At the PET-OMat-S (machine-learned potential) level, MAX-phase Nb₂GaC (+0.8% [11-20] uniaxial strain) shows a volume per atom of 14.8 Å3/atom.

According to rev-vdW-DF2, Sb3AsS3 in R-3m has a volume per atom of 24.9 Å3/atom.

According to r2SCAN, CoNi₃Si₄ in Pmc2₁ ((001) biaxial strain, ε = -3%) has a volume per atom of 11.4 Å3/atom.

At the PBEsol level, Ba₂HfO₄ in I4/mmm shows a volume per atom of 16.3 Å3/atom.

At the MACE-MPA-0 (machine-learned potential) level, ordered Cd₀.₂₅Mg₀.₇₅Se in I-42m shows a volume per atom of 27.8 Å3/atom.

At the r2SCAN level, Fe₃Ir₃Co₈ in Cmmm (+1.5% [010] uniaxial strain) (remark: doubtful) shows a volume per atom of 12.0 Å3/atom.

According to SevenNet-l3i5 (machine-learned potential), Cs₃SbF₆ in R3 has a volume per atom of 24.7 Å3/atom.

According to HSE06, K₂SnBrI₃ in I4mm has a volume per atom of 48.0 Å3/atom.